Computed values

* V₂Fe (#70): DFT (PBEsol) volume 12.0 A^3/atom